Relaxed structures from a DFT study of the etch step (*O)SiF3 + HF(g) + HF(g) → *OH + HF(g) + SiF4(g) (HF breaking the last Si-O back bond, with a second HF as the proton's relay; once the site has reacted with 2 HF) on α-quartz SiO2(10-10) with 7.6 vicinal silanols per nm²

They can include metastable forms, forms that only their symmetry keeps from distorting, and reference structures, such as a clean host or a free molecule. Many lattices were held, and may come from another functional. Learned potentials proposed many of the starting structures, and made any amorphous part.

A slab (5 F, 23 H, 69 O and 30 Si atoms), relaxed in r2SCAN+rVV10 with the first 50 atoms held:
127
Lattice="11.1211 0 0 0.9374 11.7659 0 0 0 25" pbc="T T F"
O 2.27 1.44 6
O 9.13 3.794 6
O 4.869 6.147 6
O 11.729 8.5 6
O 7.468 10.853 6
H 9.507 0.821 6.15
H 1.326 1.627 6.058
H 5.245 3.174 6.15
H 8.186 3.98 6.058
H 0.985 5.527 6.15
H 3.925 6.333 6.058
H 7.845 7.88 6.15
H 10.785 8.686 6.058
H 3.584 10.234 6.15
H 6.524 11.04 6.058
O 10.154 1.363 6.607
O 5.893 3.716 6.607
O 1.633 6.069 6.607
O 8.493 8.422 6.607
O 4.232 10.776 6.607
Si 2.844 0.477 7.166
Si 9.704 2.83 7.166
Si 5.443 5.183 7.166
Si 1.182 7.536 7.166
Si 8.042 9.889 7.166
O 4.239 1.069 7.729
O 11.099 3.422 7.729
O 6.838 5.776 7.729
O 2.577 8.129 7.729
O 9.437 10.482 7.729
O 1.736 0.404 8.335
O 8.596 2.757 8.335
O 4.335 5.111 8.335
O 11.195 7.464 8.335
O 6.935 9.817 8.335
O 6.589 1.14 8.897
O 2.328 3.493 8.897
O 9.188 5.846 8.897
O 4.928 8.199 8.897
O 11.788 10.553 8.897
Si 5.005 1.33 9.123
Si 0.744 3.684 9.123
Si 7.604 6.037 9.123
Si 3.343 8.39 9.123
Si 10.203 10.743 9.123
Si 8.002 1.723 9.425
Si 3.741 4.076 9.425
Si 10.601 6.429 9.425
Si 6.34 8.782 9.425
Si 2.079 11.135 9.425
O 9.012 0.485 9.648
O 4.739 2.831 9.657
O 0.482 5.187 9.652
O 7.344 7.543 9.652
O 3.088 9.9 9.653
O 4.473 0.272 10.211
O 0.217 2.628 10.231
O 7.069 4.987 10.224
O 2.761 7.348 10.207
O 9.619 9.691 10.204
O 0.988 0.145 10.838
O 7.813 2.503 10.82
O 3.572 4.889 10.809
O 10.37 7.208 10.814
O 6.1 9.54 10.829
Si 0.682 1.642 11.419
Si 7.511 3.982 11.406
Si 3.163 6.343 11.402
Si 10.038 8.681 11.393
Si 5.767 11.011 11.403
H 3.735 11.559 11.961
O 2.089 2.137 12.052
O 8.853 4.533 12.125
O 11.365 9.253 12.095
O 4.43 6.986 12.184
O 7.072 11.486 12.212
O 4.416 10.973 12.326
O 6.273 3.879 12.429
O 1.878 6.154 12.354
O 8.797 8.546 12.425
O 10.623 1.555 12.504
H 3.232 9.715 12.843
O 9.567 11.669 13.048
O 6.823 6.951 13.238
O 4.378 2.283 13.333
O 2.594 9.137 13.304
Si 7.083 0.157 13.435
Si 2.783 2.506 13.485
O 11.144 4.642 13.46
Si 9.555 4.859 13.55
Si 5.257 7.197 13.544
Si 1.045 9.54 13.471
Si 10.021 0.55 13.633
Si 8.261 7.596 13.618
Si 5.828 2.919 13.659
Si 1.501 5.274 13.665
O 6.883 1.707 13.805
O 2.55 4.063 13.817
O 9.299 6.412 13.926
O 11.999 11.097 13.869
O 5.156 8.72 14.133
O 11.572 8.577 14.648
O 2.123 1.641 14.667
O 8.975 3.893 14.726
O 4.749 6.171 14.709
H 2.378 0.728 14.829
H 7.671 10.093 14.761
O 7.59 11.086 14.782
O 9.773 1.279 15.033
H 9.517 2.221 15.036
O 5.973 3.757 15.036
H 8.04 3.958 14.987
O 1.736 6.174 14.987
H 3.809 6.206 14.975
H 1.315 7.06 15.004
O 8.058 8.509 14.954
H 5.515 4.623 15.062
F 4.086 10.831 15.252
H 11.172 8.992 15.431
Si 4.588 9.358 15.486
H 8.775 8.566 15.614
F 3.407 8.529 16.102
H 8.164 11.38 16.105
F 5.714 9.447 16.572
F 9.955 9.391 16.657
H 9.492 10.237 16.861
F 8.64 11.373 16.976

A slab (5 F, 23 H, 69 O and 30 Si atoms), relaxed in r2SCAN+rVV10 with the first 50 atoms held:
127
Lattice="11.1211 0 0 0.9374 11.7659 0 0 0 25" pbc="T T F"
O 2.27 1.44 6
O 9.13 3.794 6
O 4.869 6.147 6
O 11.729 8.5 6
O 7.468 10.853 6
H 9.507 0.821 6.15
H 1.326 1.627 6.058
H 5.245 3.174 6.15
H 8.186 3.98 6.058
H 0.985 5.527 6.15
H 3.925 6.333 6.058
H 7.845 7.88 6.15
H 10.785 8.686 6.058
H 3.584 10.234 6.15
H 6.524 11.04 6.058
O 10.154 1.363 6.607
O 5.893 3.716 6.607
O 1.633 6.069 6.607
O 8.493 8.422 6.607
O 4.232 10.776 6.607
Si 2.844 0.477 7.166
Si 9.704 2.83 7.166
Si 5.443 5.183 7.166
Si 1.182 7.536 7.166
Si 8.042 9.889 7.166
O 4.239 1.069 7.729
O 11.099 3.422 7.729
O 6.838 5.776 7.729
O 2.577 8.129 7.729
O 9.437 10.482 7.729
O 1.736 0.404 8.335
O 8.596 2.757 8.335
O 4.335 5.111 8.335
O 11.195 7.464 8.335
O 6.935 9.817 8.335
O 6.589 1.14 8.897
O 2.328 3.493 8.897
O 9.188 5.846 8.897
O 4.928 8.199 8.897
O 11.788 10.553 8.897
Si 5.005 1.33 9.123
Si 0.744 3.684 9.123
Si 7.604 6.037 9.123
Si 3.343 8.39 9.123
Si 10.203 10.743 9.123
Si 8.002 1.723 9.425
Si 3.741 4.076 9.425
Si 10.601 6.429 9.425
Si 6.34 8.782 9.425
Si 2.079 11.135 9.425
O 7.346 7.545 9.65
O 9.011 0.484 9.651
O 4.74 2.832 9.653
O 0.483 5.187 9.654
O 3.086 9.9 9.653
O 4.478 0.271 10.215
O 11.303 2.615 10.202
O 7.081 4.993 10.24
O 2.781 7.351 10.217
O 9.624 9.689 10.201
O 0.986 0.142 10.84
O 7.796 2.502 10.822
O 3.591 4.891 10.81
O 10.384 7.21 10.815
O 6.09 9.538 10.826
Si 0.658 1.647 11.4
Si 7.547 3.989 11.421
Si 3.222 6.352 11.404
Si 10.048 8.683 11.386
Si 5.738 11.002 11.41
H 3.661 11.477 11.879
O 2.056 2.188 11.99
O 8.935 4.522 12.07
O 11.359 9.258 12.115
O 4.519 6.988 12.151
O 4.367 10.963 12.304
O 7.025 11.44 12.262
O 1.969 6.192 12.396
O 8.792 8.549 12.402
O 10.61 1.545 12.496
O 6.369 3.929 12.517
H 3.224 9.724 12.92
O 9.538 11.671 13.012
O 4.407 2.256 13.099
O 6.878 6.933 13.313
Si 7.064 0.155 13.438
Si 2.834 2.494 13.39
O 11.221 4.642 13.377
O 2.586 9.146 13.381
Si 9.631 4.854 13.495
Si 5.299 7.191 13.543
Si 1.03 9.533 13.502
Si 9.988 0.547 13.618
Si 5.793 2.911 13.646
Si 8.323 7.587 13.609
Si 1.571 5.254 13.658
O 6.843 1.691 13.83
O 2.616 4.039 13.791
O 9.38 6.412 13.883
O 11.95 11.089 13.885
O 5.212 8.732 14.097
O 2.23 1.591 14.576
H 2.523 0.685 14.715
O 9.023 3.905 14.661
O 4.741 6.202 14.707
O 11.609 8.545 14.689
O 7.626 10.999 14.763
H 8.045 9.44 14.922
O 9.703 1.291 15.005
H 9.446 2.236 14.979
O 1.765 6.114 15.016
H 3.799 6.245 14.963
H 1.341 6.996 15.046
O 8.372 8.498 14.976
H 10.702 8.633 15.005
O 5.641 3.613 15.074
H 5.37 4.547 15.113
H 8.457 4.333 15.338
F 4.298 10.866 15.283
Si 4.723 9.363 15.48
H 7.667 11.464 15.607
F 3.532 8.589 16.138
H 8.415 7.925 16.35
F 7.551 5.316 16.389
F 5.903 9.376 16.519
H 7.935 6.09 16.807
F 8.485 7.443 17.199

A slab (5 F, 23 H, 69 O and 30 Si atoms), relaxed in r2SCAN+rVV10 with the first 50 atoms held:
127
Lattice="11.1211 0 0 0.9374 11.7659 0 0 0 25" pbc="T T F"
O 2.27 1.44 6
O 9.13 3.794 6
O 4.869 6.147 6
O 11.729 8.5 6
O 7.468 10.853 6
H 9.507 0.821 6.15
H 1.326 1.627 6.058
H 5.245 3.174 6.15
H 8.186 3.98 6.058
H 0.985 5.527 6.15
H 3.925 6.333 6.058
H 7.845 7.88 6.15
H 10.785 8.686 6.058
H 3.584 10.234 6.15
H 6.524 11.04 6.058
O 10.154 1.363 6.607
O 5.893 3.716 6.607
O 1.633 6.069 6.607
O 8.493 8.422 6.607
O 4.232 10.776 6.607
Si 2.844 0.477 7.166
Si 9.704 2.83 7.166
Si 5.443 5.183 7.166
Si 1.182 7.536 7.166
Si 8.042 9.889 7.166
O 4.239 1.069 7.729
O 11.099 3.422 7.729
O 6.838 5.776 7.729
O 2.577 8.129 7.729
O 9.437 10.482 7.729
O 1.736 0.404 8.335
O 8.596 2.757 8.335
O 4.335 5.111 8.335
O 11.195 7.464 8.335
O 6.935 9.817 8.335
O 6.589 1.14 8.897
O 2.328 3.493 8.897
O 9.188 5.846 8.897
O 4.928 8.199 8.897
O 11.788 10.553 8.897
Si 5.005 1.33 9.123
Si 0.744 3.684 9.123
Si 7.604 6.037 9.123
Si 3.343 8.39 9.123
Si 10.203 10.743 9.123
Si 8.002 1.723 9.425
Si 3.741 4.076 9.425
Si 10.601 6.429 9.425
Si 6.34 8.782 9.425
Si 2.079 11.135 9.425
O 9.013 0.485 9.645
O 4.739 2.832 9.654
O 0.481 5.186 9.655
O 7.345 7.544 9.651
O 3.088 9.901 9.654
O 4.51 0.284 10.245
O 0.214 2.617 10.213
O 7.065 4.986 10.221
O 2.743 7.348 10.198
O 9.622 9.692 10.207
O 1.008 0.15 10.841
O 7.808 2.5 10.819
O 3.562 4.888 10.807
O 10.363 7.208 10.813
O 6.104 9.544 10.827
Si 0.705 1.658 11.409
Si 7.503 3.979 11.403
Si 3.136 6.338 11.392
Si 10.026 8.678 11.397
Si 5.75 10.997 11.435
H 3.654 11.449 11.865
O 2.107 2.181 12.023
O 8.847 4.529 12.12
O 11.35 9.237 12.116
O 4.397 6.993 12.171
O 1.854 6.143 12.346
O 4.361 10.945 12.3
O 6.266 3.872 12.426
O 8.777 8.547 12.42
O 7.001 11.409 12.355
O 10.654 1.597 12.499
H 3.197 9.677 12.892
O 9.576 11.726 12.941
O 6.803 6.917 13.174
O 4.371 2.298 13.35
O 2.553 9.123 13.371
Si 7.118 0.149 13.464
Si 2.775 2.519 13.476
O 11.123 4.645 13.471
Si 5.248 7.183 13.515
Si 1.007 9.558 13.497
Si 10.013 0.582 13.591
Si 9.533 4.856 13.551
Si 8.226 7.581 13.592
Si 5.829 2.915 13.662
Si 1.478 5.279 13.669
O 6.875 1.699 13.805
O 2.529 4.07 13.835
O 11.985 11.128 13.839
O 9.269 6.408 13.924
O 5.144 8.705 14.106
O 2.099 1.626 14.628
O 8.946 3.896 14.726
O 4.752 6.158 14.688
O 11.494 8.651 14.704
H 2.366 0.713 14.777
H 7.755 10.094 14.8
O 8.001 8.502 14.906
O 7.864 11.082 14.866
O 9.716 1.295 14.99
H 9.464 2.239 14.993
O 5.992 3.761 15.035
H 8.007 3.962 14.982
O 1.706 6.192 14.984
H 3.819 6.205 14.973
H 1.26 7.06 15.036
H 5.527 4.623 15.058
F 4.122 10.819 15.252
H 11.054 9.144 15.41
Si 4.605 9.337 15.473
H 8.301 8.235 15.801
H 9.026 10.928 15.81
F 3.433 8.516 16.113
F 9.761 10.561 16.369
F 5.756 9.407 16.536
H 9.282 9.283 17.152
F 8.985 8.393 17.319

A slab (5 F, 23 H, 69 O and 30 Si atoms), relaxed in r2SCAN+rVV10 with the first 50 atoms held:
127
Lattice="11.1211 0 0 0.9374 11.7659 0 0 0 25" pbc="T T F"
O 2.27 1.44 6
O 9.13 3.794 6
O 4.869 6.147 6
O 11.729 8.5 6
O 7.468 10.853 6
H 9.507 0.821 6.15
H 1.326 1.627 6.058
H 5.245 3.174 6.15
H 8.186 3.98 6.058
H 0.985 5.527 6.15
H 3.925 6.333 6.058
H 7.845 7.88 6.15
H 10.785 8.686 6.058
H 3.584 10.234 6.15
H 6.524 11.04 6.058
O 10.154 1.363 6.607
O 5.893 3.716 6.607
O 1.633 6.069 6.607
O 8.493 8.422 6.607
O 4.232 10.776 6.607
Si 2.844 0.477 7.166
Si 9.704 2.83 7.166
Si 5.443 5.183 7.166
Si 1.182 7.536 7.166
Si 8.042 9.889 7.166
O 4.239 1.069 7.729
O 11.099 3.422 7.729
O 6.838 5.776 7.729
O 2.577 8.129 7.729
O 9.437 10.482 7.729
O 1.736 0.404 8.335
O 8.596 2.757 8.335
O 4.335 5.111 8.335
O 11.195 7.464 8.335
O 6.935 9.817 8.335
O 6.589 1.14 8.897
O 2.328 3.493 8.897
O 9.188 5.846 8.897
O 4.928 8.199 8.897
O 11.788 10.553 8.897
Si 5.005 1.33 9.123
Si 0.744 3.684 9.123
Si 7.604 6.037 9.123
Si 3.343 8.39 9.123
Si 10.203 10.743 9.123
Si 8.002 1.723 9.425
Si 3.741 4.076 9.425
Si 10.601 6.429 9.425
Si 6.34 8.782 9.425
Si 2.079 11.135 9.425
O 9.011 0.485 9.652
O 4.74 2.832 9.657
O 0.484 5.188 9.651
O 7.343 7.542 9.652
O 3.082 9.895 9.66
O 4.449 0.268 10.205
O 11.323 2.633 10.226
O 7.068 4.989 10.224
O 2.797 7.349 10.233
O 9.608 9.687 10.19
O 0.931 0.14 10.824
O 7.815 2.509 10.818
O 3.587 4.879 10.817
O 10.406 7.222 10.813
O 6.098 9.555 10.819
Si 0.65 1.625 11.399
Si 7.521 3.988 11.403
Si 3.208 6.336 11.419
Si 10.009 8.684 11.386
Si 5.865 11.048 11.388
O 7.266 11.572 12
O 2.04 2.151 12.053
O 8.869 4.54 12.111
O 11.282 9.315 12.147
O 4.492 6.946 12.21
O 6.286 3.899 12.438
O 1.938 6.132 12.39
O 8.731 8.511 12.358
O 10.587 1.553 12.489
O 4.667 11.035 12.496
H 3.183 9.781 12.773
O 2.591 9.171 13.248
O 9.595 11.621 13.21
O 4.394 2.284 13.328
Si 7.082 0.156 13.385
Si 2.798 2.491 13.43
O 11.17 4.621 13.446
O 6.866 6.917 13.375
H 4.954 11.031 13.418
Si 9.581 4.875 13.528
Si 1.047 9.575 13.471
Si 5.285 7.133 13.597
Si 8.31 7.624 13.649
Si 10.047 0.572 13.669
Si 5.853 2.92 13.654
Si 1.522 5.248 13.684
O 6.915 1.712 13.764
O 2.553 4.014 13.877
O 9.376 6.436 13.881
O 0.969 11.155 13.87
O 5.138 8.638 14.215
H 1.702 0.722 14.435
O 2.227 1.514 14.626
O 7.335 11.009 14.556
O 8.994 3.917 14.708
O 4.736 6.093 14.734
O 11.657 8.616 14.691
H 8.003 9.43 14.937
H 9.603 2.277 15.046
H 8.063 3.985 14.98
O 1.745 6.139 15.015
H 3.794 6.14 14.991
H 1.35 7.035 15.033
O 8.408 8.538 14.974
H 10.73 8.654 14.97
O 9.93 1.356 15.058
O 5.984 3.722 15.051
H 5.512 4.58 15.098
F 4.241 10.768 15.315
H 7.091 11.498 15.379
Si 4.613 9.255 15.587
H 2.886 1.516 15.976
F 3.351 8.52 16.15
F 5.674 0.65 16.628
H 4.786 1.013 16.709
F 5.719 9.248 16.692
F 3.396 1.574 16.808
